DFT results

With r2SCAN+rVV10, we obtain for C8H20NiO4P2S4 (P21/c, monoclinic) a conduction-band effective mass of 34.00 m_e.
Calculations on Am2Ti3O8 (C2/m) with r2SCAN+U yield an average Bader charge of Am of 1.85 e, an average Bader charge of Ti of 2.27 e and an average Bader charge of O of -1.31 e.
Calculations on peretaite (CaSb4O4(SO4)2(OH)2·2H2O) with HSE06 hybrid DFT yield a calculated E_g (direct) of 4.94 eV, a calculated E_g (with SOC) of 4.90 eV and a calculated direct gap E_g,dir with spin-orbit coupling included of 4.90 eV.
Calculations on Ti5Ir4In (P4/mmm, tetragonal) with r2SCAN meta-GGA yield a mean imaginary part of the interband dielectric function from 800 to 2500 nm of 30.
With r2SCAN meta-GGA, we obtain for TiMoAuAl (Pmmm, orthorhombic) a reflection dip wavelength λ_dip of 530 nm and a minimum reflectance of the dip of 50 %.
With r2SCAN meta-GGA, we obtain for La2Rh4InGe3 (P-4m2, tetragonal) an ε_2^inter(0.5 eV) of 58, an ε_2^inter(0.75 eV) of 52, an ε_2^inter(1 eV) of 39, an ε_2^inter(1.25 eV) of 24, an ε_2^inter(1.5 eV) of 18 and an ε_2^inter(2 eV) of 16.
Calculations on Zn2PdF8 (C2/m, monoclinic) with HSE06 hybrid DFT yield a calculated E_g (direct) of 3.83 eV and a calculated E_g (with SOC) of 3.72 eV.
With r2SCAN shifted to the HSE06 gap, we obtain for HP-cesium pentaborate a threshold energy for direct absorption of 1 per micrometer of 8.60 eV, a calculated absorption onset relative to the band gap of 0.70 eV, a threshold energy for direct absorption of 10 per micrometer of 9.10 eV, a 589 nm absorption coefficient due to k-conserving transitions of 0.00 per μm and an ideal solar cell efficiency η (thickness L = 0.5 μm, direct absorption) of 0.0 %.
With r2SCAN meta-GGA, we obtain for Sr2AgGa2 (C2/m, monoclinic) a spectral reflectance R(λ) at 450 nm of 50 %, a spectral reflectance R(λ) at 550 nm of 56 %, a spectral reflectance R(λ) at 633 nm of 55 % and a spectral reflectance R(λ) at 650 nm of 56 %.
Calculations on La7IrPt4 (Cm, monoclinic) with r2SCAN meta-GGA yield a mean atomic volume of 29 Å^3/atom.
Calculations on Yb2FeS4 (Fd-3m, cubic) with r2SCAN meta-GGA yield a spectral reflectance R(λ) at 450 nm of 20 %, a spectral reflectance R(λ) at 550 nm of 24 %, a spectral reflectance R(λ) at 633 nm of 25 % and a spectral reflectance R(λ) at 650 nm of 25 %.
Calculations on FeV3Sb2(PO4)6 (P1, triclinic) with r2SCAN+U yield a Fe-site V_zz of 3.89 ×10²¹ V/m² and an asymmetry parameter of the electric field gradient at Fe of 0.15.
With r2SCAN meta-GGA, we obtain for Y4ZnSe3 (Pm-3m) (remark: metallic, and in good metals electrons carry most of the heat) a B/G ratio of 1.74, a longitudinal sound velocity of 4.87 km/s, a transverse speed of sound of 2.78 km/s, an average sound velocity of 3.09 km/s, a Debye temperature θ_D of 317 K and a minimum lattice contribution to the thermal conductivity of 0.69 W/(m·K).
With r2SCAN+U shifted to the HSE06 gap, we obtain for RbCrF4 (C2/c, monoclinic) a long-wavelength refractive index of 1.51, an optical permittivity ε_opt of 2.29, an optical constant n at 589 nm of 1.52, a birefringence Δn at long wavelengths of 0.034, a birefringence Δn at 589 nm of 0.036 and an Abbe number (ν_d) of 70.
With r2SCAN+U, we obtain for Rb2PuSi3O9 (P63/m, hexagonal) a mean atomic volume of 16 Å^3/atom.
Calculations on Y7O6F9 (C2, monoclinic) with HSE06 hybrid DFT yield a calculated bandgap energy of 6.6 eV.
With r2SCAN+U, we obtain for LiMnScCl6 (P-31c) a largest sphere-integrated spin magnetic moment of 4.53 Bohr magnetons, an average spin splitting in the highest 1 eV of occupied states of 0.013 eV, an average spin splitting in the lowest 1 eV of unoccupied states of 0.009 eV and a ΔE (lowest non-altermagnetic order minus lowest altermagnetic order) of 0.3 meV per magnetic atom.
With r2SCAN+rVV10, we obtain for gibbsite aluminum hydroxide an electron effective mass parallel to the layers of 0.47 m_e, a density of states effective mass for electrons of 0.46 m_e, a conduction band effective density of states N_c at room temperature of 7.9e+18 cm^-3, a gap to the next-higher conduction band of 1.60 eV, a hole mass of 12 m_e and an in-plane hole effective mass of 12 m_e.
With r2SCAN + SOC, we obtain for Rb2SnBr4 (Cmmm, orthorhombic) a bandgap (r2SCAN, SOC included) of 2.85 eV.
Calculations on Tl3Ca2US6 (C2/m, monoclinic) with r2SCAN+rVV10 shifted to the HSE06 gap yield a calculated absorption onset relative to the band gap of 0.59 eV, a threshold energy for direct absorption of 10 per micrometer of 3.09 eV, a 589 nm absorption coefficient due to k-conserving transitions of 0.00 per μm and an ideal solar cell efficiency η (thickness L = 0.5 μm, direct absorption) of 6.9 %.
Calculations on SrNb(BO3)2 (P-1, triclinic) with r2SCAN meta-GGA yield a density of states effective mass for electrons of 3.6 m_e, a conduction band effective density of states N_c at room temperature of 1.7e+20 cm^-3, an energy separation to the next conduction band of the same spin of 0.05 eV, a separation between E_c↑ and E_c↓ of 0.48 eV, a hole mass of 6.5 m_e and a DOS effective mass m*_DOS (holes) of 6.2 m_e.
Calculations on Zr9Ta4Pt (P63/mmc, hexagonal) with r2SCAN meta-GGA yield a width of the hyperbolic region of 0.00 eV and a mean imaginary part of the interband dielectric function from 800 to 2500 nm of 60.
Calculations on Zr5Co4 (C2/m, monoclinic) with r2SCAN meta-GGA yield a largest sphere-integrated spin magnetic moment of 0.52 Bohr magnetons.
With r2SCAN+rVV10, we obtain for Sr2CaGeN (P4/mmm, tetragonal) an average Bader charge of Sr of 1.34 e, an average Bader charge of Ca of 1.36 e, an average Bader charge of Ge of -2.05 e and an average Bader charge of N of -1.99 e.